DD-r²SCAN predicts that a Ni substitutional on Ga in GaAs (spin state with total moment 3 μB for defect charge 0 and 2 μB for defect charge -1) (remark: from an extrapolated curve; such barriers missed their lab check, and real ones can be far lower) has a ΔEb for electron capture, q = 0 (classical, from potential energy curves along the configuration coordinate) of 1.46 eV and a height of the crossing point above the initial-state minimum in the configuration coordinate diagram, hole capture at q = -1 of 0.03 eV.
harmonic transition-state theory on rev-vdW-DF2 predicts that the surface reaction CHOH_ads → CH_ads + OH_ads over Mo(111) (remark: this method missed its lab check on barriers) has a log10(kf/s⁻¹) at 200 °C of 11.0, a log10(kf/s⁻¹) at 300 °C of 11.5, a log10(kf/s⁻¹) at 400 °C of 11.8 and a lg(k_rev/s⁻¹) at 300 °C, site-normalised, unit coverages of -4.6.
HSE06 on r²SCAN geometries predicts that a Ga atom (bonded to 4 O; 2.78 Å from the defect) at an O vacancy (charge +2; the missing O was bonded to 1 In, 1 Ga and 1 Zn; nearest metals In at 2.3 Å, Zn at 2.4 Å, Ga at 2.8 Å, In at 3.1 Å and Ga at 3.4 Å) in low-density a-InGaZnO4 (ρ = 5.24 g/cm³) (remark: such values missed their lab check; a learned potential made the glass) has a ⁷¹Ga quadrupole coupling constant (C_Q) of 26.2 MHz.
PBEsol on rescaled r²SCAN geometries predicts that H trapped at a vacancy of N in cubic WN [Pm-3m] (remark: not checked against measurements) has a common logarithm of the vacancy content per matrix atom that puts half of the H in H–vacancy complexes at 100 °C of -13.1, a common logarithm of the vacancy content per matrix atom that puts half of the H in H–vacancy complexes at 400 °C of -7.5 and a common logarithm of the vacancy content per matrix atom that puts half of the H in H–vacancy complexes at 800 °C of -5.0.
CCSD(T)//ωB97X-D3(BJ) predicts that the gas-phase dissociative electron attachment e⁻ + GaH(NEtMe) → GaH + NEtMe⁻ (remark: not checked against measurements) has a thermochemical threshold at 0 K of 1.04 eV.
PBEsol (partly with r²SCAN force constants) + Boltzmann transport (3- and 4-phonon and isotope scattering) gives rutile SnO2 (calculated under the RTA at a temperature of 300 K) a ν at 10% cumulative κL of 0.74 THz, a ν at 50% cumulative κL of 3.0 THz and a ν at 90% cumulative κL of 6.8 THz.
HSE06 on r²SCAN geometries predicts that a Zn atom (bonded to 4 O; to 5 O without the defect; 3.18 Å from the defect) at an O vacancy holding two H (charge 0; as two H on metals; the missing O was bonded to 2 Ga and 1 Zn; nearest metals Zn at 1.9 Å, Ga at 1.9 Å, Ga at 2.1 Å, Ga at 3.0 Å and Ga at 3.1 Å) in amorphous mixed oxide of indium, gallium and zinc in the atomic proportions 1:1:4 (remark: such values missed their lab check; a learned potential made the glass; includes a lasting rearrangement of the glass) has a ⁶⁷Zn quadrupole coupling C_Q (eQV_zz/h) of -11.8 MHz.
rev-vdW-DF2//r²SCAN+rVV10 predicts that the etch reaction AlF3(s) + 3 HCl(g) → AlCl3(g) + 3 HF(g) of solid AlF3 [R-3c] (remark: only r2SCAN+rVV10 has a lab check's verdict) has an overall reaction energy, normalized per atom removed of 3.55 eV.
optB88-vdW//rev-vdW-DF2 gives an atomic I overlayer on the Al-terminated γ-TiAl(110) surface (slab cell with a surface area of 1.37 nm²) (remark: not checked against measurements; the surface itself rearranges) an average formation energy per adsorbate with respect to I2 gas, 4.4 adsorbates/nm² of -1.52 eV, an average formation energy per adsorbate with respect to I2 gas, 5.1 adsorbates/nm² of -1.51 eV, an average formation energy per adsorbate with respect to I2 gas, 6.6 adsorbates/nm² of -1.54 eV and an average formation energy per adsorbate with respect to I2 gas, 7.3 adsorbates/nm² of -1.47 eV.
CCSD(T)//ωB97X-D3(BJ) gives the gas-phase ion-pair formation e⁻ + Si(nPr)Cl → Si(nPr)⁺ + Cl⁻ + e⁻ (remark: not checked against measurements) a thermochemical threshold at 0 K of 7.68 eV.
transition-state theory on r²SCAN+rVV10 gives the reaction OMe* + H* → MeOH (ligand's removal by adsorbed hydrogen; following MeOH → OMe* + H*) on adsorbate-free Ir(111) (in-plane supercell area 1.02 nm²) (remark: not checked against measurements) a lg(k/s⁻¹), path start → TS, at 100 °C of 6.6, a lg(k/s⁻¹), path start → TS, at 200 °C of 8.0, a lg(k/s⁻¹), path start → TS, at 300 °C of 8.8 and a lg(k/s⁻¹), path start → TS, at 400 °C of 9.4.
r²SCAN on r²SCAN+rVV10 geometries gives a C atom (bonded to 3 H and N; 1.9 Å above the adsorbate-free surface's top heavy atom; one of 7 alike) of intact adsorbed Sn(NMe2)4 on Ru(0001) slab with an ordered (2×2) overlayer of O adatoms in threefold hcp positions (¼ monolayer) (adsorbed at a surface density of 0.99 × 10¹⁴ per cm²) (remark: at best metastable, as a reacted form is lower; a bond of the surface opens) a ground-state partial charge on C from Bader analysis of 0.31 e, a Q_Bader of C (final state, incl. core-hole charge) of -0.80 e, a Bader electrons gained by the adsorbate upon core-hole creation (overestimates the charge transfer) of 0.60 and an initial-state C 1s CLS range over like atoms (max − min) of 0.44 eV.
scalar-relativistic r²SCAN gives an isolated pair of neutral Mg and Zn atoms (lowest electronic state found, relative to the separate atoms) (remark: not checked against measurements) a potential energy of interaction with the atoms 1.1 Å apart of 38.09 eV, a potential energy of interaction with the atoms 1.2 Å apart of 25.81 eV, a potential energy of interaction with the atoms 1.3 Å apart of 18.10 eV, a potential energy of interaction with the atoms 1.4 Å apart of 13.03 eV, a potential energy of interaction with the atoms 1.5 Å apart of 9.546 eV and a potential energy of interaction with the atoms 1.6 Å apart of 7.086 eV.
DFT (r2SCAN) gives oxygen vacancy (V_O) close to the interface between amorphous Al2O3 and amorphous InGaZn4O7 (z = 3.0 Å into a-Al2O3 (z = 0 at interface 1), bonding neighbors: 3 Al) (remark: one site in one model; one charge is only metastable; the defect moves or rebonds away from this site; includes a wider rearrangement of the stack; not converged with the cell's size; a lower structure may be missing; the same calculation in HSE06 missed its lab check) a (+2/+1) charge transition level above the VBM of amorphous InGaZn4O7 of 3.89 eV.
G0W0 from r²SCAN + r²SCAN relaxation energies gives a Rh substitutional on Ge in tetragonal ordered Ge0.25Si0.75 [P-4m2] (ordered phase of the alloy) (remark: less sure for a partly filled d or f shell; not converged with the cell's size; not checked against measurements) a charge-state transition level (+1/0) referenced to the VBM of 0.50 eV and a charge-state transition level (0/-1) referenced to the VBM of 0.86 eV.
scalar-relativistic r²SCAN gives a neutral Ni atom interacting with a neutral Xe atom in vacuum (best candidate found for the electronic ground state) a highest occupied orbital eigenvalue εH at 0.7 Å of -1.67 eV, a highest occupied orbital eigenvalue εH at 0.8 Å of -3.55 eV, a highest occupied orbital eigenvalue εH at 0.9 Å of -4.97 eV, a highest occupied orbital eigenvalue εH at 1 Å of -5.17 eV, a highest occupied orbital eigenvalue εH at 1.1 Å of -5.68 eV and a highest occupied orbital eigenvalue εH at 1.2 Å of -6.51 eV.
r²SCAN on r²SCAN+rVV10 geometries gives a surface N atom (bonded to H and 3 Al; donating an H bond to N; 1.8 Å below the surface's top heavy atom; one of 6 alike) of AlN(10-10) with one NH2 on each surface Al atom and one H on each surface N atom a ground-state partial charge on N from Bader analysis of -2.06 e and a Q_Bader of N (final state, incl. core-hole charge) of -1.62 e.
HISS gives substitutional F on the O site in amorphous In-Zn-O (In:Zn = 5:1) (remark: a learned potential made the glass; not checked against measurements; some sites trap no further electrons; some of its traps are shallow in r2SCAN, and may ionise in a larger cell) a σ[ε(+1/-1)], site-to-site of 0.32 eV.
r²SCAN+rVV10 gives the reaction HfCl4 → HfCl3* + Cl* at a full inhibitor layer of butyl(dimethylamino)dimethylsilane (bound by SiMe2(nBu)(NMe2) → SiC8H20N* + ½ H2; 2.0 per nm²), less one molecule per cell, on clean tungsten (110) surface (in-plane cell area 1.48 nm²) a QTAIM charge of the reacting W atom at the transition state of 0.02 e, a QTAIM charge of the reacting Hf atom at the transition state of 1.80 e and a QTAIM charge of the reacting Cl atom at the transition state of -0.69 e.
B3LYP-D4/C-PCM gives the intermediate in the aqueous oxidation of the Ge-Sn bond of Ge(OH)3-SnH3 (a cluster model of GeSn) by H2O2 (3 further explicit waters, etchant at 1 mol/L, multistep oxidation; at this point: adduct) a length of the Ge–Sn bond to the leaving group of 2.629 Å.
r²SCAN+rVV10 predicts that a top Ga atom (originally bonded to 3 F and 2 O) carrying 2 dmae (the surface has 2 F fewer; dmae = 2-dimethylaminoethoxide) on surface-fluorinated β-Ga2O3(010), 11.6 F nm⁻² (1.37 nm² slab cell) (remark: a state may be metastable; the surface is metastable, as it has a lower form) has an atoms-in-molecules (AIM) Bader charge of Ga of 2.03 e, a total Bader charge on the ligands of -0.92 e, a Ga atom outward displacement of 0.00 Å, a shortest bond distance from the Ga atom to the surface of 1.85 Å and a number of remaining Ga–surface bonds of 3.
CCSD(T)//ωB97X-D3(BJ) gives the gas-phase ion-pair formation e⁻ + NEt3 → CH3CHN(CH2CH3)2⁺ + H⁻ + e⁻ (parent molecule: triethylamine) (remark: not checked against measurements) a thermochemical threshold at 0 K of 7.97 eV.
HSE06 on r²SCAN+rVV10 geometries gives a free-standing (001) film of 6 cation layers cut from polar orthorhombic (Pca21) ZrO2 (polar axis c, with 1 HCl taken up on each face per 27 Å² cell, faces named by its polarization as cut) (remark: not checked against measurements; the film left that phase as it relaxed, and what it became depends on the search) a surface excess energy per unit area relative to the parent crystal and gaseous HCl at 0 K, averaged over both sides of 0.537 J m⁻² and a relative energy ΔE taking the bulk m-phase (P21/c) and isolated HCl at 0 K as zero of 211.8 meV per cation.
transition-state theory on rev-vdW-DF2//r²SCAN+rVV10 gives the reaction Mo(CO)6 → Mo(CO)5* + CO at a full inhibitor layer of ethanethiol (bound by EtSH + OH* → C2H5S* + H2O; 4.5 per nm²) on OH-terminated amorphous Al2O3 (7.2 OH nm⁻²) (lateral cell area 1.11 nm², under 10 Pa of gas) (remark: not checked against measurements; from a constrained structure, not a true saddle; one patch of a glass that a learned potential made; the slab has a lower form; with estimated vibrations) a log10 of net reaction events per site per second at 150 °C, disregarding competing reactions of -30.3, a log10 of net reaction events per site per second at 250 °C, disregarding competing reactions of -24.4 and a log10 of net reaction events per site per second at 350 °C, disregarding competing reactions of -20.4.